Simulation summary

Task: estimate the DFT (r2SCAN) result for Sc substituting for Al at the Σ11 (113)[1-10] symmetric tilt grain boundary in L12 Al3Sc (0.9 solute atoms per nm²).
Answer: shortest Sc-Al distance 2.90 Å, shortest Sc-Sc distance 3.06 Å, Bader charge of the Sc solute 1.29 e and expansion normal to the boundary, relative to the clean one 0.05 Å